Calculated properties

PBEsol run on Y₃As₂Bi [No. 164] finished: lattice constant a = 4.137 Å, lattice constant c = 10.42 Å, density = 6.724 g/cm³, mean distance to the nearest neighbour = 2.911 Å
LDA run on AgCa₃ [No. 187] (remark: doubtful) finished: mean Fermi velocity = 3.250 10⁵ m/s